First-principles data

optB88-vdW//rev-vdW-DF2 gives adsorbed AlH(CH3) on Al3Sc(111) (mixed Al/Sc termination, I precoverage 5.2 nm⁻²) (cell cross-section 1.16 nm^2) (remark: the same calculation in rev-vdW-DF2 missed its lab check on clean surfaces) an E_f relative to Al(s) and CH4(g) of -0.15 eV.

r²SCAN+rVV10//rev-vdW-DF2 predicts that Pt(cyclo-CCHCHCHCH)(CH3)3 adsorbed on the Pt(111) surface (remark: the same calculation in rev-vdW-DF2 missed its lab check; an adsorbate's ring lies on the surface, and has nearly left its metal; a pose with a barely broken bond is lower; some starts fell apart, so it may be short-lived) has a formation energy relative to Pt(s), CH4(g) and H2(g) of 7.28 eV.

DFT-r2SCAN predicts that a near-interfacial As vacancy in the Al2O3/GaAs(001) heterostructure (Ga-terminated substrate) (1.7 Å into the GaAs from interface 1, the upper cation-terminated (001) face of GaAs against Al2O3, at a site bonded to 4 Ga, Fermi level at the VBM of GaAs, against grey As) (remark: one site in one model; the defect moves or rebonds away from this site; includes a wider rearrangement of the stack; not checked against measurements) has a formation energy of the 0 charge state of 3.09 eV.

RPBE//rev-vdW-DF2 predicts that adsorbed C2H5 on Mo(110) with preadsorbed Cl at 8.9 atoms/nm² (cell cross-section 1.12 nm^2) (remark: the same calculation in rev-vdW-DF2 missed its lab check on clean surfaces) has a formation energy relative to CH4(g) and H2(g) of 3.41 eV and a change in adsorbate binding energy from the clean surface (positive = weakened, negative = strengthened) of 2.09 eV.

RPBE//rev-vdW-DF2 predicts that COOH adsorbed on Ru(0001) precovered with 5.9 CO per nm² (1.02 nm² cell) (remark: the same calculation in rev-vdW-DF2 missed its lab check on clean surfaces) has an E_form (ref. H2O(g), CH4(g), H2(g)) of 2.23 eV and a change in adsorbate binding energy from the clean surface (positive = weakened, negative = strengthened) of 0.36 eV.

optB88-vdW//rev-vdW-DF2 gives SiHCl2 adsorbed on Si-terminated IrSi(011) (axes b < a < c) precovered with 5.1 F per nm² (1.57 nm² cell) (remark: the same calculation in rev-vdW-DF2 missed its lab check on clean surfaces) an E_form (ref. HCl(g), SiH4(g), H2(g)) of -3.00 eV.

r²SCAN+rVV10//rev-vdW-DF2 gives Al(C2H5)Cl adsorbed on Al-terminated D023-ZrAl3(110) (remark: the same calculation in rev-vdW-DF2 missed its lab check) a formation energy (reference phases: Al(s), CH4(g), HCl(g), H2(g)) of -0.85 eV.

rev-vdW-DF2 predicts that CHCHCCHCHCHC adsorbed on the Rh (100) facet (remark: this method missed its lab check) has a formation energy relative to CH4(g) and H2(g) of 5.71 eV.

DFT-HSE06 gives interstitial O at the interfaces of SiO2 on both polar surfaces of Al0.25Ga0.75N (0.3 Å into the amorphous SiO2 from interface 2, the N face, (000-1), of Al0.25Ga0.75N against SiO2, bonded to 1 Ga + 1 O + 1 Si at charge +2, bonded to 1 Ga + 1 Si at charge -2, Fermi level at the VBM of Al0.25Ga0.75N, against O2 molecules) (remark: one site in one model; the defect moves or rebonds away from this site; not checked against measurements) a formation energy of the +2 charge state of 0.73 eV, a formation energy of the +1 charge state of 0.39 eV and a formation energy of the 0 charge state of 0.49 eV.

HISS gives near-interfacial indium vacancy in the Al2O3/In0.5Ga0.5As(110) system (2.6 Å into the In0.5Ga0.5As from interface 2, the lower (110) face of In0.5Ga0.5As against Al2O3, at a site bonded to 4 As, Fermi level at the VBM of In0.5Ga0.5As, against tetragonal In) (remark: one site in one model; includes a wider rearrangement of the stack; the defect moves or rebonds away from this site; not converged with the cell's size; an unsure charge correction; a hybrid's energy for a metal is a doubtful reference; not checked against measurements) a formation energy of the -1 charge state of 1.64 eV.

HISS predicts that Ga-vacancy defect near the interface of a pseudomorphically strained Al0.25Ga0.75N epilayer on GaN(0001) (4.2 Å into the Al0.25Ga0.75N from interface 1, the Ga face, (0001), of GaN against Al0.25Ga0.75N, at a site bonded to 4 N, Fermi level at the VBM of GaN, against α-Ga) (remark: one site in one model; the defect moves or rebonds away from this site; a hybrid's energy for a metal is a doubtful reference; not checked against measurements) has a formation energy of the +2 charge state of 6.29 eV.

r²SCAN+rVV10//rev-vdW-DF2 gives Hf(NH3)Cl adsorbed on Hf/N-terminated HfN(100) (remark: the same calculation in rev-vdW-DF2 missed its lab check) a formation energy (reference phases: Hf(s), HCl(g), NH3(g), H2(g)) of -2.33 eV.

rev-vdW-DF2 predicts that CH2N on Al-terminated NiAl(100) (remark: this method missed its lab check) has an E_form (ref. CH4(g), NH3(g), H2(g)) of 0.46 eV.

RPBE//rev-vdW-DF2 gives CH3CCCCH2 adsorbed on (110)-oriented, Al/Rh-terminated RhAl after prior adsorption of 4.9 AlCl per nm² (cell cross-section 1.01 nm^2) (remark: the same calculation in rev-vdW-DF2 missed its lab check on clean surfaces; an adsorbed state may be short-lived) a formation energy relative to CH4(g) and H2(g) of 8.76 eV and a change in adsorbate binding energy from the clean surface (positive = weakened, negative = strengthened) of 1.49 eV.

RPBE//rev-vdW-DF2 gives CH3C(CH2)CH2 on Al-terminated Ni2Al3(10-11) (remark: the same calculation in rev-vdW-DF2 missed its lab check) a formation energy relative to CH4(g) and H2(g) of 3.34 eV.

rev-vdW-DF2 predicts that CH3CCCHCCHCH adsorbed on Co/Si-terminated CoSi2(110) (remark: this method missed its lab check) has a formation energy relative to CH4(g) and H2(g) of 7.01 eV.

RPBE//rev-vdW-DF2 predicts that adsorbed SiH3SiH2 on CoSi(100) (mixed Co/Si termination, Cl precoverage 8.5 nm⁻²) (cell cross-section 1.17 nm^2) (remark: the same calculation in rev-vdW-DF2 missed its lab check on clean surfaces; the surface itself rearranges; the layer rearranges into a higher form than its reference, and a lower one may exist) has a formation energy relative to SiH4(g) and H2(g) of 2.31 eV and a change in adsorbate binding energy from the clean surface (positive = weakened, negative = strengthened) of 3.82 eV.

DFT-r2SCAN gives a substitutional fluorine impurity (F_O) in amorphous In-Ga-Zn-O of composition In:Ga:Zn = 2:3:1 (at an O site with original Ga–O bonds of 1.86 and 2.06 Å and In–O bonds of 2.20 and 2.23 Å, EF at the CBM, referenced to ½F2 and ½O2) (remark: a learned potential made the glass; not checked against measurements; one site in one model) an energy required to form the defect in charge state +1 of -0.29 eV.

DFT-HSE06 predicts that interstitial oxygen close to the interface between Al2O3 and Al0.25Ga0.75N(0001) (4.8 Å into the Al0.25Ga0.75N from interface 1, the Ga face, (0001), of Al0.25Ga0.75N against Al2O3, bonded to 2 Al + 2 Ga at charge +2, bonded to 3 Al at charge -2, Fermi level at the VBM of Al0.25Ga0.75N, against O2 molecules) (remark: one site in one model; includes a wider rearrangement of the stack; the defect moves or rebonds away from this site; not checked against measurements) has a formation energy of the +2 charge state of -1.50 eV, a formation energy of the +1 charge state of -0.07 eV, a formation energy of the 0 charge state of 0.89 eV, a formation energy of the -1 charge state of 4.56 eV and a formation energy of the -2 charge state of 7.14 eV.

DFT-r2SCAN gives an O vacancy near the interface of monoclinic ZrO2(001) on amorphous SiO2 (3.5 Å into the monoclinic ZrO2 from interface 2, at a site bonded to 3 Zr, Fermi level at the VBM of monoclinic ZrO2, against O2 molecules) (remark: one site in one model; the defect moves or rebonds away from this site; not checked against measurements) a formation energy of the +2 charge state of -0.17 eV.

DFT-HSE06 predicts that N on O's site near the interface of amorphous HfO2 on amorphous SiO2 (1.3 Å into the amorphous HfO2 from interface 1, at a site bonded to 3 Hf, Fermi level at the VBM of amorphous HfO2, against N2 molecules and O2 molecules) (remark: one site in one model; includes a wider rearrangement of the stack; not converged with the cell's size; not checked against measurements) has a formation energy of the +1 charge state of 3.29 eV.

optB88-vdW//rev-vdW-DF2 gives H* on Ir-precovered, Al/Ir-terminated IrAl(110) (15.6 Ir*/nm²) (cell cross-section 1.02 nm^2) (remark: the same calculation in rev-vdW-DF2 missed its lab check on clean surfaces) a reaction energy of formation from gaseous H2 of -0.62 eV and a change in adsorbate binding energy from the clean surface (positive = weakened, negative = strengthened) of -0.05 eV.

rev-vdW-DF2 predicts that SiH2CH3 on the Si/Ti-terminated C54 TiSi2(131) surface (a < b < c setting) (remark: this method missed its lab check) has an E_form (ref. CH4(g), SiH4(g), H2(g)) of -1.29 eV.

r²SCAN+rVV10 predicts that an O vacancy near the a-Al2O3/monolayer-WSe2 interface (in a-Al2O3, 4.1 Å from interface 1, site bonded to 4 Al, EF at the monolayer WSe2 VBM, referenced to molecular O2) (remark: one site in one model; includes a wider rearrangement of the stack; not converged with the cell's size; an unsure charge correction; a lower structure may be missing; not checked against measurements) has a formation energy of the +2 charge state of 3.12 eV.

HISS predicts that interstitial O near the interface of HfO2/SiO2 on Si(110) (4.1 Å into the amorphous HfO2 from interface 3, the second interface of SiO2 with HfO2, bonded to 2 Hf + 1 O at charge 0, bonded to 3 Hf at charge -2, Fermi level at the VBM of Si, against O2 molecules) (remark: one site in one model; not checked against measurements) has a formation energy of the 0 charge state of 0.52 eV.

r²SCAN+rVV10//rev-vdW-DF2 predicts that Pt(CH3)3Cp adsorbed on Si-terminated PtSi(011) (axes b < a < c) precovered with 2.5 H per nm² (cell cross-section 1.58 nm^2) (remark: the same calculation in rev-vdW-DF2 missed its lab check on clean surfaces) has a formation energy (against Pt(CH3)3Cp(g)) of -1.02 eV and a change in adsorbate binding energy from the clean surface (positive = weakened, negative = strengthened) of 0.04 eV.

DFT-HSE06 predicts that nitrogen on the oxygen site near the interface of a-Al2O3 on a-InGa3Zn2O8 (0.2 Å into the amorphous InGa3Zn2O8 from interface 1, at a site bonded to 1 Al + 1 Ga + 1 Zn, Fermi level at the VBM of amorphous InGa3Zn2O8, against N2 molecules and O2 molecules) (remark: one site in one model; a nearby site is lower; a lower state of another sort isn't counted; includes a wider rearrangement of the stack; not converged with the cell's size; an unsure charge correction; its depth differs with its charge; not checked against measurements) has a formation energy of the +5 charge state of -3.64 eV.

DFT-HSE06 predicts that an O vacancy near the interface of a ZrO2 and SiO2 bilayer on Si(001), ZrO2 outermost (1.8 Å into the amorphous ZrO2 from interface 3, the second interface of SiO2 with ZrO2, at a site bonded to 3 Zr, Fermi level at the VBM of Si, against O2 molecules) (remark: one site in one model; a lower structure may be missing; not checked against measurements) has a formation energy of the +2 charge state of 4.19 eV.

HISS predicts that oxygen vacancy in amorphous indium–hafnium oxide (In:Hf atomic ratio 5:1) (mean across sites, EF at CBM, reservoir ½O2) (remark: a learned potential made the glass; not checked against measurements; some of its traps are shallow in r2SCAN, and may ionise in a larger cell) has an energy required to form the defect in charge state 0 of 3.88 eV.

HISS predicts that O interstitial close to the Si(001)/Al2O3 interface (0.7 Å into the Si from interface 2, the lower (001) face of Si against Al2O3, bonded to 2 Si at charge 0, Fermi level at the VBM of Si, against O2 molecules) (remark: one site in one model; not checked against measurements) has a formation energy of the 0 charge state of -4.16 eV.

DFT-r2SCAN gives amorphous In-Zn-O (In:Zn = 1:1) containing one interstitial O2 molecule (at a site beside a void where it rests at charge 0 as a triplet O2 molecule, with O bonded to no metal, and O bonded to In at 2.41 Å, In at 2.62 Å, Fermi level at the conduction band minimum, against O2 gas) (remark: a learned potential made the glass; not checked against measurements, and a related check on crystals missed; without dispersion; one site in one model) an energy required to form the defect in charge state 0 of 0.81 eV and an energy required to form the defect in charge state -1 of 0.27 eV.

rev-vdW-DF2 predicts that CO-precovered Ir(111) (3.9 CO per nm²) with adsorbed CHOH (cell cross-section 1.03 nm^2) (remark: this method missed its lab check on clean surfaces) has an E_form (ref. CH4(g), H2O(g), H2(g)) of 1.17 eV and a change in adsorbate binding energy from the clean surface (positive = weakened, negative = strengthened) of 0.24 eV.